Crystal  Symmetry  Case  Functional  Net moment [μB per atom]
IrCo4Ag3  P3m1  (11-20) surface, 4.0 Å film  BLYP  0.97
intermetallic RuRh₃Co₂(112̄0) surface  P3m1  thickness t = 4.0 Å  GGA-PBEsol  0.71
NbFeP (niobium iron phosphide)  Pnma  (010) face, thickness t = 7.1 Å  LDA  0.16
intermetallic CoPt₂Pd(112̄0) surface  R3̄m  thickness t = 5.4 Å  HSE12  0.91
CaMnCl4  P2/m  sheet, 1 layer  r²SCAN  0.83
BaMoF₆ (barium molybdenum fluoride)  -  (112̄0) thin film, ≈11-Å-thick layer with the outermost F substituted by H, indices in the ordered crystal's lattice basis  HISS  0.25
La₆CSb₂  -  (111) thin film, ≈12-Å-thick layer with the outermost La substituted by Sm, indices in the ordered crystal's lattice basis  GGA-PBEsol  2.07
TiMnO₄ (titanium manganese oxide)  I4̄m2  -  HSE06  0.50